First-principles data

Calculations on θ-Al2O3 in C2/m (-0.5% uniaxial strain along [010]) with SevenNet-0 (machine-learned potential) yield an E(ε) − E(0) of 0.230 meV atom⁻¹ and a uniaxial tensile stress (negative in compression) of -1.529 GPa.
With r²SCAN, we obtain for trigonal Zn3Cd3S2Se4 in #156 a lowest optical-branch frequency at the BZ center (negative for an imaginary mode) of 25.22 cm-1, a κl,avg (300 K) of 5.200 W/(m K), a κ_lat ⊥ c at 300 K of 5.779 W/(m K) and an isotropic average of the lattice thermal conductivity tensor at 300 K in the absence of isotopic disorder of 5.327 W/(m K).
With r²SCAN+rVV10, we obtain for monoclinic SnCuYSe2S in #9 (+2.4% biaxial strain in the (100) plane, other dimensions held) a calculated band gap of 1.45 eV.
With HSE03, we obtain for half-Heusler BiMgCu in #216 (at 3 GPa) a DOS within ~0.2 eV of EF of 0.147 states/eV per atom.
With PET-OMat-S (machine-learned potential), we obtain for rhombohedral MgZn6O7 (magnesium zinc oxide) in #160 a G_VRH of 42.54 GPa, an E_Hill of 114.7 GPa, a C11 of 199.7 GPa, a C12 of 97.28 GPa, a C13 of 81.89 GPa and a C33 of 212.4 GPa.
With HSE, we obtain for tetragonal W-Al-Cu compound WAl2Cu in #123 (on the lattice of WPt2Cu) (remark: doubtful) an average Fermi velocity of 7.491 10⁵ m/s.
With rVV10, we obtain for triclinic Al2SeSI2 in #2 (remark: doubtful: it relaxed to a cell whose proportions differ from the given one's by over 8%) a bulk modulus K of 17 GPa.
With GGA-PBEsol, we obtain for hexagonal Sc2TeS in #194 (-2.4% biaxial strain in the (0001) plane) an e-ph resistivity at 300 K (I ∥ ab) of 17.46 μΩ cm, a phonon-limited electrical resistivity ρc at 300 K of 28.90 μΩ cm, an e-ph coupling constant of 0.109 and an electron mean free path at 300 K of 20.38 nm.